Calculated properties

Cs3SbF6 (R3)
functional: PET-MAD-S 1.6 (machine-learned potential)
bulk modulus B0: 24 GPa

Ba2CuAl2 (R-3m)
functional: optB88-vdW
volume: 33.3 Å^3/atom

LaNi4Zn (Cmmm)
functional: PBEsol
bulk modulus B0: 139 GPa

TaNi2B4 (Immm)
functional: PET-OMat-S (machine-learned potential)
bulk modulus B0: 266 GPa

Ag2Si (Immm)
functional: PET-OMAD-S (machine-learned potential)
bulk modulus B0: 111 GPa

WMoSe4 (Cm), at 2 gigapascals
functional: optPBE-vdW
frequency of the lowest Γ-point optical mode (negative values denote imaginary frequencies): 98.93 cm-1

α-CO, at 0.5 gigapascals
functional: rVV10
calculated band gap: 5.57 eV

YScLu4Ta2O14 (C2/m)
functional: r2SCAN
remark: doubtful: the cell and its end members may not have kept one structure
ΔH_mix relative to YLu2TaO7 (Cmcm) and ScLu2TaO7 (Cmcm): -3.545 meV per atom

LaHBrI (P63mc)
functional: r²SCAN+D3(BJ)
heat of formation: -1.85 eV/atom

Nb3MoRu2 (P4/mmm)
functional: PBEsol
frequency of the lowest Γ-point optical mode (negative values denote imaginary frequencies): 89.51 cm-1
phonon-limited in-plane resistivity ρab at room temperature: 81.36 μΩ·cm
phonon contribution to the c-axis resistivity at room temperature: 102.9 μΩ·cm
λ: 1.470
mean free path of electrons at room temperature: 2.697 nm

Mg2NiCu (Fm-3m)
functional: r2SCAN
a-axis lattice constant: 6.128 angstrom
density: 4.932 g cm⁻³
average nearest-neighbor distance: 2.653 angstrom

BaRh2Ga (R-3m)
functional: PBEsol
in-plane ρλ product: 11.79 10⁻¹⁶ Ω m²
ρλ along the c-axis: 57.55 10⁻¹⁶ Ω m²
VRH Poisson's ratio: 0.339

Mg2SnS3O (Cm), +1.8% shear strain between [001] and [010]
functional: PBEsol
E_strain: 0.354 meV per atom
shear stress σs: 0.299 GPa

Al4PAs3 (P3m1)
functional: PET-OMat-S (machine-learned potential)
volume: 22.8 Å^3/atom

Mg2LaPtGa (I4mm)
functional: r2SCAN
ρλ along the c-axis: 16.88 10⁻¹⁶ Ω m²

Sr2CdPbS4 (P2/m)
functional: r2SCAN
heat of formation: -1.55 eV/atom

Li6Br2I3Cl (P1)
functional: r2SCAN
effective mass of electrons: 0.40 m_e

1T-HfSe2 (P-3m1), +0.8% uniaxial strain along [1-100]
functional: r²SCAN+D3(BJ)
frequency of the lowest Γ-point optical mode (negative values denote imaginary frequencies): 103.8 cm-1

SiC2N4 (Pn-3m), at 2 gigapascals
functional: r2SCAN
volume: 20.6 Å^3/atom

ScYN2 (Pmmm)
functional: r²SCANh
calculated lowest direct bandgap: 1.030 eV

CsRbInGaO4 (I-4), at 9 gigapascals
functional: mBJ
calculated lowest direct bandgap: 4.516 eV

B19 MoIr, under biaxial strain of -1% in the (001) plane
functional: HSE06
calculated band gap: 0.00 eV
measured: unstrained MoIr (Pmma): band gap 0 eV (a metal, no gap)

MnNiPtAl (F-43m)
functional: MACE-MPA-0 (machine-learned potential)
volume: 13.6 Å^3/atom

LuTi2Al2Ga2 (Imm2)
functional: r2SCAN
heat of formation: -0.53 eV/atom

Cs2SrOsO6 (Fm-3m)
functional: HSE06
calculated lowest direct bandgap: 2.395 eV

Mn3CrRu4 (Im-3m)
functional: PBEsol
mean density of states in a window of roughly ±0.2 eV centred on EF: 0.830 states/eV per atom
spin polarisation in the vicinity of the Fermi level: 36.73 %
Voigt–Reuss–Hill shear modulus: 108.4 GPa
isotropic Young's modulus in the Voigt–Reuss–Hill (VRH) scheme: 284.3 GPa
elastic tensor component C11: 332.2 GPa
elastic tensor component C12: 211.8 GPa

Cs2PbI2At2 (I4/mmm), at 1.5 GPa
functional: HISS
calculated lowest direct bandgap: 2.191 eV

AgTl2TaO4 (Cm)
functional: N12
heat of formation: -1.45 eV/atom

Ti3C2V (P63/mmc)
functional: rev-vdW-DF2
mean density of states in a window of roughly ±0.4 eV centred on EF: 0.753 states/eV per atom

Zr4B2SnGe (P-6m2)
functional: PET-MAD-S 1.6 (machine-learned potential)
remark: without LO-TO splitting
top zone-centre optical mode: 521 cm-1

K2HfF4BrCl (Cm), at 1.5 gigapascals
functional: PBEsol
calculated lowest direct bandgap: 5.201 eV

β-Ti3Au
functional: MS-PBEl
heat of formation: -0.46 eV/atom